{"compound": "pristine Cu(110)", "system": "reaction H2 → H* + H*, supercell area of 1.08 nm²", "method": "r²SCAN+rVV10", "remark": "not checked against measurements", "reaction energy (from the separated reactants to the adsorbed products) [eV]": -0.62}
{"compound": "clean Ge(111)-(2×2) with adatoms", "system": "reaction SiH4(g) → SiH3* + H* (dissociative adsorption; SiH3 goes to the Ge rest atom and H to the Ge adatom) at an adatom and the nearest rest atom (bare Ge and bare Ge), surface supercell of 1.66 nm²", "method": "RPBE//r²SCAN+rVV10", "remark": "r2SCAN+rVV10 missed its lab check on barriers", "activation barrier (from the adsorbed state) [eV]": 1.00, "transition-state energy (relative to the separated reactants) [eV]": 1.14, "reverse barrier [eV]": 1.37, "overall barrier (largest rise from any state to a later one) [eV]": 1.14}
{"compound": "gas-phase dissociation GaBr3(py)⁻ → GaBr2(py)⁻ (as loosely held pieces) + Br", "system": "py: pyridine", "method": "ωB97M-V//ωB97X-D3(BJ)", "remark": "not checked against measurements", "dissociation energy at 0 K [eV]": 2.61}
{"compound": "the reactant complex of the gas-phase reaction HfCl4 + SiH3NHSiH3 → Hf(N(SiH3)2)Cl3 + HCl", "system": "singlet; second reactant: a molecular model of an imide bridge; surface modeled: silicon nitride", "method": "ωB97X-D3(BJ)", "Hf-Cl distance (bond that the reaction breaks) [Å]": 2.36, "Hf-Cl Mayer bond order (bond that the reaction breaks)": 1.05, "H-N distance (bond that the reaction breaks) [Å]": 1.02, "H-N Mayer bond order (bond that the reaction breaks)": 0.88, "Hf-N distance (bond that the reaction forms) [Å]": 2.39, "Hf-N Mayer bond order (bond that the reaction forms)": 0.38}
{"compound": "the reaction Al(iPr-amd)Cl2* → Al(iPr-amd)Cl* + Cl* on Al-terminated θ-CuAl2(001)", "system": "iPr-amd: N,N'-diisopropylacetamidinate", "method": "harmonic transition-state theory on RPBE//rev-vdW-DF2", "log10 of the backward rate constant in s⁻¹ (300 °C, per site at unit coverages)": 5.2, "log10 of the reaction probability per collision from the gas (300 °C)": -20.1}
{"compound": "T-phase (P42/nmc) HfO2 (110) film with 6 layers of metal ions and vacuum on both sides", "system": "indexed with a = 3.6 Å, b = 3.6 Å, c = 5.2 Å, clean (2×1) slab, symmetry fixed", "method": "r²SCAN+rVV10", "remark": "this method missed its lab check; keeps its phase only while its symmetry is held", "change from the bulk in the spacing between cation layers 1 and 2 (counted from the surface, mean of both faces) [%]": 2.4, "change from the bulk in the spacing between cation layers 2 and 3 (counted from the surface, mean of both faces) [%]": 1.2, "change from the bulk in the spacing between cation layers 3 and 4 (counted from the surface, mean of both faces) [%]": 0.7}
{"compound": "Si* + MoOCl4* → SiCl* + MoOCl3* on Si-terminated tetragonal MoSi2(112)", "method": "harmonic transition-state theory on rev-vdW-DF2", "remark": "this method missed its lab check on barriers; the surface itself rearranges", "log10 of the forward rate constant in s⁻¹ (200 °C, per site at unit coverages)": 5.6, "log10 of the forward rate constant in s⁻¹ (300 °C, per site at unit coverages)": 6.8, "log10 of the forward rate constant in s⁻¹ (400 °C, per site at unit coverages)": 7.7, "log10 of the backward rate constant in s⁻¹ (300 °C, per site at unit coverages)": 0.4}
{"compound": "the reaction IrF6* + B* → IrF5* + BF* on Ir(211)", "method": "optB88-vdW//rev-vdW-DF2", "remark": "this method puts whole depositions too far uphill", "reaction energy (each species adsorbed separately) [eV]": -2.51}
{"compound": "Co–ligand bond scission in Co(CH3N(CH2)CH2CH2N(CH3)CH3)* forming Co* and CH3N(CH2)CH2CH2N(CH3)CH3* on CoSi2(111) with Si termination", "method": "r²SCAN+rVV10//rev-vdW-DF2", "remark": "the same calculation in rev-vdW-DF2 missed its lab check", "activation barrier from the adsorbed reactant [eV]": 0.88}
{"compound": "an isolated pair of neutral C and Au atoms", "system": "lowest electronic state found, relative to the separate atoms", "method": "scalar-relativistic CCSD(T)", "remark": "not checked against measurements", "interaction energy (1.1 Å apart) [eV]": 26.36, "interaction energy (1.2 Å apart) [eV]": 14.37, "interaction energy (1.3 Å apart) [eV]": 6.994, "interaction energy (1.4 Å apart) [eV]": 2.494, "interaction energy (1.5 Å apart) [eV]": -0.172, "interaction energy (1.6 Å apart) [eV]": -1.674}
{"compound": "Si2N2O on Si(001)", "system": "N atom (bonded to 3 Si at 1.73 to 1.78 Å; 0.4 Å into the Si from the interface) in a stack", "method": "DFT-HSE06", "remark": "one small model of the interface", "intrinsic-atomic-orbital (IAO) charge of N (ground state) [e]": -1.08}
{"compound": "regular O site near the interface between amorphous InGaZnO4 and amorphous Al2O3 on top of it", "system": "5.1 Å into the amorphous Al2O3 from interface 2, total charge +1, reaction: O-H → H on another O, sought towards the channel's middle", "method": "DFT-r2SCAN", "remark": "one path at one site in one model; not checked against measurements", "forward barrier [eV]": 0.23, "reverse barrier [eV]": 1.08, "reaction energy (final less initial state) [eV]": -0.85}
{"compound": "amorphous InGaZnO_x (In/Ga/Zn molar ratio 2/1/1)", "system": "O atom (bonded to 3 In at 2.08 to 2.12 Å), quenched sample no. 5, free of defects", "method": "HSE06 on r²SCAN geometries", "remark": "such values missed their lab check; a learned potential made the glass", "quadrupole coupling C_Q of ¹⁷O [MHz]": 5.75}
{"compound": "bare Ru(0001)", "system": "H2O adsorbed on a full inhibitor layer of butylamine (bound by BuNH2 → C4H10N* + ½ H2; 2.5 per nm²), 1.57 nm² cell", "method": "transition-state theory on rev-vdW-DF2//r²SCAN+rVV10", "remark": "r2SCAN+rVV10 missed its lab check on layers' densities and losses", "Arrhenius activation energy of molecular desorption (250 °C) [eV]": 0.50, "log10 of the rate constant of molecular desorption in s⁻¹ (150 °C)": 9.0, "log10 of the rate constant of molecular desorption in s⁻¹ (250 °C)": 10.2, "log10 of the rate constant of molecular desorption in s⁻¹ (350 °C)": 11.0, "log10 of the rate constant of molecular desorption in s⁻¹ (450 °C)": 11.5}
{"compound": "low-density a-InGaZnO4 (ρ = 5.53 g/cm³)", "system": "Zn atom (bonded to 4 O at 1.87 to 2.15 Å), quenched sample no. 7, free of defects", "method": "HSE06 on r²SCAN geometries", "remark": "such values missed their lab check; a learned potential made the glass", "quadrupole coupling C_Q of ⁶⁷Zn [MHz]": -33.2}
{"compound": "dissociation of adsorbed CH3CHC into CH2CHC* and H* on Al-terminated Al3Ti(110)", "method": "harmonic transition-state theory on RPBE//rev-vdW-DF2", "log10 of the forward rate constant in s⁻¹ (200 °C)": 0.7, "log10 of the forward rate constant in s⁻¹ (300 °C)": 2.9, "log10 of the forward rate constant in s⁻¹ (400 °C)": 4.5, "log10 of the backward rate constant in s⁻¹ (300 °C, per site at unit coverages)": 6.5}